With PBE, we obtain for B2 YIn a net spin moment of 0.00 μ_B/atom.
With r²SCAN, we obtain for YCo3Si in P4mm a net spin moment of 0.00 μ_B/atom.
Calculations on CaO2 (calcium dioxide) in Immm with r²SCAN yield a net spin moment of 0.00 μ_B/atom.
Calculations on MnAs8Te in Cmc21 with r²SCAN yield a net spin moment of 0.00 μ_B/atom.
Calculations on Li10Fe9O19 in P-1 with r2SCAN+U yield a net spin moment of 0.00 μ_B/atom.
Calculations on NaLiSe in P4/nmm with r²SCAN yield a net spin moment of 0.00 μ_B/atom.
With r²SCAN, we obtain for IrSbS in Pca21 a net spin moment of 0.00 μ_B/atom.
Calculations on V2NiBeSi2 in P-4m2 with r2SCAN+rVV10 yield a net spin moment of 0.00 μ_B/atom.